DFT results

compound	case	method	remark	nuclear quadrupole coupling constant C_Q of ¹⁷O [MHz]
amorphous InGaZnO4 of low density (5.24 g/cm³)	O atom (bonded to 2 In and 2 Zn; 2.55 Å from the defect) at interstitial H (charge -1; as H on metal; nearest metals In at 1.8 Å, Zn at 2.0 Å, Zn at 2.4 Å, Zn at 2.5 Å and In at 3.2 Å)	LAK on r2SCAN geometries	such values missed their lab check; a learned potential made the glass; usually not the lowest form at this charge	2.11